Calculated properties

## amorphous Ga2O3, Ga atom (neighbours O at 1.82, 1.86 and 1.93 Å; nearest metal Ga at 2.78 Å; 1.76 Å from the defect) with the most spin in its sphere at an O vacancy (charge +1; the missing O was bonded to 2 Ga; nearest metals Ga at 1.8 Å, Ga at 1.9 Å, Ga at 2.6 Å, Ga at 3.6 Å and Ga at 3.6 Å)
LAK on r2SCAN geometries results
remark: a learned potential made the glass; the structure isn't a minimum in HSE06; this form is never the stable one in HSE06
s-orbital spin population in the atom's PAW sphere: 0.108 electrons
spin-up minus spin-down p occupancy of the atom's PAW sphere: 0.117 electrons
spin-up minus spin-down d occupation in the atom's PAW sphere: 0.002 electrons

## ZrO2(-111) (monoclinic, hydroxylated, bridging OH at 4.5 nm⁻²), surface Zr atom (bonded to 6 O, and to N of the adsorbate; 1.2 Å below the adsorbate-free surface's top heavy atom) beside the adsorbed product of the step O-Zr(NEtMe)3* + H2O → O-Zr(NEtMe)2(OH)* + HNEtMe (earlier: Zr(NEtMe)4 binds at O-H and loses NEtMe as HNEtMe), coverage 0.75 per nm²
PBEsol ΔSCF on r2SCAN+rVV10 geometries results
remark: its lab check passed, but had no case like this; its calibration, in a metal, may not carry over; the product may have lower forms; less sure for a transition metal in a compound
Zr 3d5/2 XPS peak position on a binding-energy scale zeroed at the adsorbate-free surface's vacuum level and calibrated with one measured line: 185.93 eV

## reaction Al(CH3CH(CH2)CH3)3F* + TiF3* → Al(CH3CH(CH2)CH3)2F* + Ti(CH3CH(CH2)CH3)F3* on Al-terminated γ-TiAl(110)
optB88-vdW//rev-vdW-DF2 results
remark: this method puts whole depositions too far uphill
reaction energy with each species adsorbed separately: -0.62 eV

## Al2O3 on Al0.25Ga0.75N(0001), Ga atom (bonded to 2 N at 1.84 to 1.85 Å and 1 O at 1.92 Å; 1.9 Å from the defect's centre; 1.5 Å into the Al0.25Ga0.75N from the interface at the Ga face (0001) of Al0.25Ga0.75N) at an N vacancy (charge +3; 1.5 Å into the Al0.25Ga0.75N from the interface at the Ga face (0001) of Al0.25Ga0.75N) in a stack
PBEsol ΔSCF on HSE06 geometries results
remark: atoms' shifts narrowly missed their lab check; one small model of the interface; the glass has partly ordered; includes a wider rearrangement of the stack; atoms move off their sites; not converged with the cell's size
ΔEB(Ga 2p) with respect to the mean EB inside the Al0.25Ga0.75N without the defect: 2.14 eV
Ga 2p initial-state shift with respect to the average binding energy in the interior of the Al0.25Ga0.75N without the defect: 2.08 eV

## gas-phase reaction e + WCl2(OH) → WCl(OH) + Cl⁺ + 2e
PBE0-D3(BJ)//ωB97X-D3(BJ) results
remark: not checked against measurements; a ground state's spin is unsure
thermochemical reaction threshold ΔE(0 K): 17.49 eV

## 4H-SiC(0001), with one OH on each top Si atom, after replacing 6.1 OH per nm² by Cl, removal of one surface atom as CCl4(g), 0.98 nm² cell
rev-vdW-DF2//r2SCAN+rVV10 results
remark: not checked against measurements; an upper bound; on the hexagonally stacked one of this polytype's two terraces; the starting surface has a lower form
removal energy at the easiest site found, with any ligands taken from the surface: 13.06 eV

## wurtzite Al0.75Sc0.25N alloyed with Gd at 2.08% of the cation sites, stress-free, one quasi-random Al35Sc12GdN48 cell
DFT-LDA results
static dielectric constant perpendicular to c at fixed strain: 9.61
low-frequency dielectric constant for E ∥ c, clamped cell: 12.83

## tetragonal SrTiO3 (space group I4/mcm), vacancy of Sr, charge -2, atom: Sr with 12 O at 2.66 to 2.90 Å, 3.9 Å from the defect
HSE06 ΔSCF on r2SCAN geometries results
remark: such values missed their lab check, which had only other elements
EB(Sr 3d) − EB(Sr 3d, perfect crystal): 0.12 eV

## cubic CeO2 (ceric oxide) (space group Fm-3m), fluorite-type structure, in shear on (001) along [110], other stresses relaxed
r²SCAN results
length of the most stretched Ce–O bond at 0% shear strain: 2.356 Å
length of the most stretched Ce–O bond at 1.4% shear strain: 2.370 Å
length of the most stretched Ce–O bond at 3.5% shear strain: 2.392 Å
length of the most stretched Ce–O bond at 7% shear strain: 2.431 Å
length of the most stretched Ce–O bond at 10.5% shear strain: 2.472 Å
length of the most stretched Ce–O bond at 14% shear strain: 2.516 Å

## amorphous InGaZnO4, Zn atom (bonded to 4 O at 1.90 to 2.14 Å), defect-free, quenched sample 2
LAK on r2SCAN geometries results
remark: such values missed their lab check; a learned potential made the glass
C_Q (e²qQ/h) of ⁶⁷Zn: -24.4 MHz

## β-phase Si3N4 (0001) surface with areal densities of 6.0 NH2/nm² and 6.0 NH/nm², band of the rock of CH3 bonded to N (mixed with the rock of CH3 bonded to C; the lower in wavenumber of 2 such; 5 modes per cell) at the reacting site after the step N-H* + Hf(NEtMe)4 → N-Hf(NEtMe)3* + HNEtMe, 1.5 nm² cell
GGA-PBEsol results
remark: such values missed their lab check in r2SCAN+rVV10; the product may have lower forms
intensity-weighted ⟨ν̃_harm⟩: 1069 cm-1

## subsurface interstitial F under the Cu(111) surface, 2.0 F atoms/nm², most stable site up to 2.15 Å deep
RPBE on rescaled rev-vdW-DF2 geometries results
remark: the same calculation in rev-vdW-DF2 missed its lab check on pure metals
F absorption energy relative to gas-phase HF − ½ H2 (negative = exothermic): 2.61 eV
ΔE relative to on-surface F: 2.67 eV

## gas-phase reaction Hf(OMe)4 + HF → HfF(OMe)3 + MeOH
transition-state theory on ωB97M(2)//PBE0-D3(BJ) results
remark: not checked against measurements; the reactants first form a complex; the barrier from the reactants' complex may be much higher
log10(k′/s⁻¹), with k′ the pseudo-first-order rate constant at 100 Pa co-reactant and 300 °C: 6.8
log10(k′/s⁻¹), with k′ the pseudo-first-order rate constant at 100 Pa co-reactant and 400 °C: 6.3

## the gas-phase dissociative ionization e⁻ + GaH2(OH) → GaH2 + OH⁺ + 2 e⁻
CCSD(T)//ωB97X-D3(BJ) results
remark: not checked against measurements
thermochemical reaction threshold ΔE(0 K): 17.60 eV

## alpha-quartz SiO2 (space group P3221), Hg on Si's site, net spin 1 μB at charge -1 and 0 μB at charge -2, in a metastable form at charge -1
HSE results
remark: such energies were too low in their lab check
vertical emission energy for radiative electron capture at charge state -1: 3.13 eV
E_abs for electron photoemission to the conduction band from q = -2 (vertical): 5.06 eV
vertical transition energy for radiative hole capture, initial charge state -2: 2.76 eV
vertical absorption energy for exciting a valence band electron to the defect at charge -1: 4.69 eV

## CH3C(CH2)CH3/Ru(0001)
r2SCAN+rVV10//rev-vdW-DF2 results
remark: the same calculation in rev-vdW-DF2 missed its lab check on binding energies
harmonic free energy of adsorption at 10 Pa and 200 °C: -0.54 eV
harmonic free energy of adsorption at 10 Pa and 300 °C: -0.26 eV
harmonic free energy of adsorption at 10 Pa and 400 °C: 0.01 eV

## bare Mo(110) slab, inhibitor layer of imidazole (bound by imidazole → C3H3N2* + ½ H2), 1.54 nm² cell
rev-vdW-DF2//r2SCAN+rVV10 results
remark: r2SCAN+rVV10 missed its lab check on layers' densities and losses
saturation coverage θ_sat (filled until no sites remain or further molecules gain over 2.0 eV less than the first): 5.9 molecules per nm²

## isolated neutral Co–Kr atom pair, lowest electronic state found, head-on collision, by centre-of-mass energy
scalar-relativistic CCSD(T) results
remark: not checked against measurements; less sure, as one determinant describes the pair poorly
minimum interatomic separation R_min in a collision at 1 eV: 2.262 Å
minimum interatomic separation R_min in a collision at 3 eV: 1.876 Å
minimum interatomic separation R_min in a collision at 10 eV: 1.552 Å

## interstitial H near the a-SiO2/a-InGaZnO4 interface, 5.7 Å into the amorphous SiO2 from interface 1, bonded to 1 O at charge +1, bonded to 1 Si at charge -1, Fermi level at the VBM of amorphous InGaZnO4, against H2 molecules
HISS results
remark: one site in one model; includes a wider rearrangement of the stack; its depth differs with its charge; not checked against measurements
E_form(q = -1): 5.04 eV

## C on O's site in a stack of monoclinic ZrO2(010) between TiN(001) electrodes with 5.5 more O per nm², 0.8 Å from the electrode's outer plane at interface 1, at a site bonded to 1 Ti + 2 Zr, 9.2×10¹³ per cm²
r²SCAN results
remark: one site in one model; the defect moves or rebonds away from this site; includes another atom's leaving its site; includes a wider rearrangement of the stack; only its sign was checked against measurements
shift in electron barrier height (positive if the EWF increases): 0.16 eV

## a Si dangling bond (backed by two O and one Si) near the interface of SiO2 on Si(110), 1.4 Å into the amorphous SiO2 from interface 1, total charge -1, reaction: Si-H + H in a bond of the channel → bare Si + H2
r2SCAN + transition-state theory with a kT/h prefactor results
remark: one path at one site in one model; the bonds that change differ from those named; the products have a lower arrangement; the same calculation in HSE06 missed its lab check
log10 k_−1 (k_−1 in s⁻¹, reverse step, ZPE-corrected) at 125 °C: 7.6
log10 k_−1 (k_−1 in s⁻¹, reverse step, ZPE-corrected) at 400 °C: 10.0

## trigonal Ni2Al3 (space group P-3m1), random vacancies on the Ni sublattice, 6.0 per 100 lattice sites, or 15% of the Ni sites
r2SCAN on PBEsol geometries results
approximate Al share of the projected DOS at the Fermi level: 20 %
approximate Ni share of the projected DOS at the Fermi level: 80 %

## single Al adatom on clean GaN(10-10)
r2SCAN+rVV10 results
shortest interatomic distance to N at the top of the lowest hopping barrier: 1.90 Å
saddle-point height over the outermost atom of the clean surface, lowest-energy hopping path: 1.58 Å
q_Bader(TS), lowest-barrier hop: 1.06 e
magnitude of the Hirshfeld atomic spin population N↑ − N↓ of the adatom at the easiest hop's saddle point: 0.40 Bohr magnetons

## chlorine replacing aluminum at a Σ5 (210)[001] symmetrical tilt boundary in CsCl-structured NiAl, 5.45 solute atoms per nm²
LAK + Landauer transport results
remark: the same calculation in r2SCAN missed its lab check on pure metals' clean boundaries; may not be converged
segregation-induced change in GB specific resistance: 0.672 fΩ m²
specific resistance: 1.52 fΩ m²
electron reflection coefficient R (mean): 60.7 %
area-normalized Landauer conductance: 0.3984 ×10¹⁵ S/m²